orthorhombic AgCoIn₂Bi₂ [F222] by r2SCAN => magnetic moment 0.3 μ_B/atom
cubic CrGe₄ [Im3̄m] by HSE06 => magnetic moment 0.5 μ_B/atom
CrAgSe4 [P2/m] by HSE06 => magnetic moment 0.0 μ_B/atom
Pr2Sn2O5S2 [I4/mmm], on the lattice of Pr2Ti2O5S2 by PBEsol+SOC => magnetic moment 0.4 μ_B/atom
B1 chromium monocarbide by HISS => magnetic moment 1.0 μ_B/atom
trigonal SrMn₂Sb₂ [P3̄m1], (0001) plane strained biaxially by +2% by HSE06 (remark: not the ground state; doubtful: it relaxed to a cell whose proportions differ from the given one's by over 8%) => magnetic moment 2.0 μ_B/atom
monoclinic RbFeSe₂ [C2/c] by optB86b-vdW+U => magnetic moment 0.0 μ_B/atom
orthorhombic Sc₂Co₂MnRuGe₄ [C222] by PBEsol (remark: not the ground state) => magnetic moment 0.2 μ_B/atom